Calculated properties

Compound  Case  Method  Remark  Reactive adsorption energy from the gas (negative if exothermic) [eV]
clean Si0.5Ge0.5(100)-p(2×2) with buckled dimers and adsorbed O3  coverage 0.82 per nm², reacted: split into 3 × O (on Si), 2 O-O bonds opened  RPBE-D3//r2SCAN+rVV10  the same calculation in r2SCAN+rVV10 missed its lab check; one random arrangement of the alloy; other products may be lower  -11.16
N2O on an unpassivated Si(100) wafer surface, p(2×2) with buckled dimers  coverage 0.85 per nm², reacted: split into N2 (unbound) and O (on Si), 1 N-O bond opened  ωB97M-V//r2SCAN+rVV10  the same calculation in r2SCAN+rVV10 missed its lab check; other products may be lower  -5.11
CF2 on unpassivated MgO(100)  coverage 0.71 per nm², reacted: split into CO (with O from the surface, on Mg) and 2 × F (on Mg), 2 C-F bonds opened  r2SCAN+rVV10  not checked against measurements; other products may be lower  -3.83
HCHO adsorbed on the α-cristobalite SiO2 (101) surface with 2.4 OSiMe3 nm⁻² and 2.4 OH nm⁻²  coverage 0.61 per nm², reacted: C2H5O (with CH3 from the surface, on Si)  HSE06-D3//r2SCAN+rVV10  not checked against measurements; one of several forms of this termination; other products may be lower  -2.37
MoO2Cl2 adsorbed on the clean Mo(110) surface  coverage 0.89 per nm², reacted: split into MoCl (on Mo), 2 × O (on Mo) and Cl (on Mo), 2 Mo-O and 1 Mo-Cl bonds opened  r2SCAN+rVV10  this method missed its lab check; other products may be lower  -5.89
TiCl4 on clean amorphous Al2O3  coverage 0.90 per nm², reacted: split into TiCl3 (on Al and O) and Cl (on Al), 1 Ti-Cl bond opened  ωB97M-V//r2SCAN+rVV10  not checked against measurements; one small patch, and a learned potential made the glass; other products may be lower  -3.13
SiMe3(NMe2) adsorbed on bare RuO2(110)  coverage 0.85 per nm², reacted: split into SiC3H9 (on O) and C2H6N (on Ru), 1 Si-N bond opened  rev-vdW-DF2  the same calculation in r2SCAN+rVV10 missed its lab check; other products may be lower  -3.09
N adatom on AlN(0001) with 0.75 ML NH2 and 0.25 ML NH3 (per top-layer Al atom)  coverage 1.00 per nm², reacted: N2H2 (with NH2 from the surface, on Al)  HSE06-D3//r2SCAN+rVV10  not checked against measurements; the slab has an unscreened polarization field; other products may be lower  -2.50
HCl adsorbed on hydroxylated monoclinic HfO2(-111), with 2.3 terminal OH, 2.3 bridging OH and 2.3 H2O per nm²  coverage 0.76 per nm², reacted: split into Cl (on Hf) and H (on O), 1 Cl-H bond opened  ωB97M-V//r2SCAN+rVV10  not checked against measurements; other products may be lower  -1.73
O3 adsorbed on amorphous Si3N4 with 4.3 NH2 and 4.3 NH per nm²  coverage 0.86 per nm², reacted: split into O2 (unbound) and O (on Si), 1 O-O bond opened  r2SCAN+rVV10  not checked against measurements; one small patch, and a learned potential made the glass; the surface is metastable, as it has a lower form; other products may be lower  -2.12
SiCl4 on OH/H-terminated GaN(10-10), one OH per top Ga and one H per top N  coverage 1.01 per nm², reacted: split into SiOHCl3 (with OH from the surface, unbound) and Cl (on Ga), 1 Si-Cl bond opened  r2SCAN+rVV10  not checked against measurements; other products may be lower  -1.71
ZrCl4 adsorbed on bare θ-TaN(0001), ending in Ta  coverage 1.12 per nm², reacted: split into ZrCl2 (on Ta) and 2 × Cl (on Ta), 2 Zr-Cl bonds opened  vdW-DF2  the same calculation in r2SCAN+rVV10 missed its lab check; the surface is metastable, as it has a lower form; other products may be lower  -2.74
SiHCl3 adsorbed on amorphous InGaZnO4 with 6.9 OH per nm²  coverage 0.86 per nm², reacted: split into SiHCl2 (on O) and Cl (on Ga), 1 Si-Cl bond opened  RPBE-D3//r2SCAN+rVV10  not checked against measurements; one small patch, and a learned potential made the glass; the surface is metastable, as it has a lower form; other products may be lower  -1.97
trisilylamine adsorbed on fluorinated β-Ga2O3(010), with 2.9 terminal F and 8.7 bridging F per nm²  coverage 0.73 per nm², reacted: split into Si3NH8F (with F from the surface, on Ga) and H (on Ga), 1 Si-H bond opened  RPBE-D3//r2SCAN+rVV10  not checked against measurements; the surface is metastable, as it has a lower form; other products may be lower  -1.41
O3 on a Ge(100)-(2×1) slab whose dimer atoms each carry one H  coverage 0.78 per nm², reacted: O3H (with H from the surface, on Ge)  ωB97M-V//r2SCAN+rVV10  not checked against measurements; other products may be lower  -3.11
BuNH2 adsorbed on hydroxylated anatase TiO2(001), with 4.7 terminal OH per nm²  coverage 0.78 per nm², reacted: C4H12N (with H from the surface, unbound)  rev-vdW-DF2//r2SCAN+rVV10  not checked against measurements; the real surface's reconstruction is left out; other products may be lower  -1.37
B2H6 adsorption on the pristine TiN(111) slab with Ti termination  coverage 1.08 per nm², reacted: split into 2 × BH2 (on Ti) and 2 × H (on Ti), 4 B-H bonds opened  RPBE  the same calculation in r2SCAN+rVV10 missed its lab check; may include a change of the slab's magnetic state; the slab's magnetism is unchecked  -4.41
atomic O adsorbed on hydroxylated rutile SnO2(110), with 4.7 terminal OH and 4.7 bridging OH per nm²  coverage 0.78 per nm², reacted: O2H (with OH from the surface, on Sn)  RPBE-D3//r2SCAN+rVV10  not checked against measurements; depends on the slab's thickness; other products may be lower  -1.93
SiHCl3 adsorbed on the clean Co(0001) surface  coverage 1.19 per nm², reacted: split into SiCl2 (on Co), H (on Co) and Cl (on Co), 1 Si-H and 1 Si-Cl bonds opened  vdW-DF2  the same calculation in r2SCAN+rVV10 missed its lab check; other products may be lower  -1.10
InMe3 adsorbed on Ru(0001), with a quarter layer of O in hcp hollows (2×2)  coverage 0.99 per nm², reacted: split into InCH3 (on Ru) and 2 × CH3 (on Ru), 2 In-C bonds opened  vdW-DF2  not checked against measurements; other products may be lower  -1.85
SiH3Cl adsorbed on the clean Cu(111) surface  coverage 1.14 per nm², reacted: split into SiH2Cl (on Cu) and H (on Cu), 1 Si-H bond opened  r2SCAN+rVV10  this method missed its lab check; other products may be lower  -1.24